Calculated properties

PBEsol ΔSCF on r²SCAN geometries gives a Ru atom (bonded to 12 Ru at 2.61 to 2.73 Å; 4.2 Å into the electrode from the electrode's outer plane) in a stack of a-Al2O3 with Ru(0001) top and bottom electrodes (remark: atoms' shifts narrowly missed their lab check; one small model of the interface; the stack has a lower, rebuilt form) a Fermi-referenced Ru 3d binding energy of the solid minus the vacuum-referenced value for RuO4 gas of -14.57 eV, an E_B(Ru 3d) − mean E_B(Ru 3d, electrode interior) of 0.00 eV, a Ru 3d core-level shift in the initial-state approximation, referenced to the mean line inside the electrode of 0.00 eV and a core-hole screening contribution to the Ru 3d binding energy shift from the average line position inside the electrode of 0.00 eV.